{"formula": "Ti2CF2", "sg": "P-3m1, no. 164", "case": "isolated sheet, 1 ML", "xc": "DFT-LDA", "remark": "doubtful: it includes the strain energy of another functional's geometry", "ΔE_f [eV atom⁻¹]": -2.4}
{"formula": "SnGeSi4", "sg": "I-4m2, no. 119", "xc": "HSE06 hybrid DFT", "ΔE_f [eV atom⁻¹]": 0.1}